{"formula": "C6H5AgN2S", "sg": "P2_12_12_1", "xc": "r2SCAN+rVV10", "in-plane electron mass [m₀]": 13, "conduction-band density-of-states effective mass [m₀]": 9.7, "effective density of states in the conduction band at 300 K [cm^-3]": 7.6e+20, "CB1–CB2 separation [eV]": 0.00, "hole mass [m₀]": 1.6, "in-plane hole mass [m₀]": 1.1}